Simulation summary

Calculations on fluorine interstitial defect in amorphous In-Ga-Zn oxide of metal composition In:Ga:Zn = 1:3:2 (site occupied as fluoride at defect charge -1, F bound 2.01 Å from Ga and 2.10 Å from Zn, electron chemical potential at the CBM, ½F2 reference state) with HISS (remark: a learned potential made the glass; not checked against measurements; one site in one model) yield a charged-state formation energy (q = -1) of -3.70 eV.